| Compound | Case | Theory | Remark | E_b(H) referenced to H interstitial 4.9 Å inside a-In2O3, bound > 0, E_F = E_C of a-In2O3 [eV] |
|---|---|---|---|---|
| N substituting for O, with H added, near the a-HfO2/a-In2O3 interface | depth in a-In2O3 = 0.6 Å, relative to interface 1 | HSE | one site in one model; includes a wider rearrangement of the stack; a lower state of another sort isn't counted; not checked against measurements | -0.12 |